Computed values

Compound	Symmetry	System	Theory	Remark	Average electron effective mass [m_e]
ScLaBiFeO6	R3	-	GGA-PBEsol	not the ground state; doubtful	2.79
WS2	P6_3/mmc	-	optB88-vdW	-	0.57
SnGeSiN4	P2_1/m	-	GGA-PBE	-	0.26
Li4ZnCd3As4	P-43m	-	PBE+D3(BJ)+U	-	0.04
WMoO6	Pmn2_1	isolated sheet, 3L	rVV10	-	0.55
Ge2Sb4SeTe7	Cm	-	optB88-vdW	doubtful: the gap is so narrow that the bands may be inverted	0.20
Cd2HgZn2S5	R3m	-	r²SCAN+rVV10	-	0.14
In2AlPAs2	Cm	-	rSCAN	-	0.07
Li3AlGa2O6	C2/m	-	revPBE	-	0.43
BiSbSeTe2	R3m	-	PBE+D3(BJ)	doubtful: the gap is so narrow that the bands may be inverted	0.16
GeBi2Te4	R3m	-	DFT-LDA	doubtful: the gap is so narrow that the bands may be inverted	0.11
CsKTl2O2	P-1	-	r²SCAN	-	0.46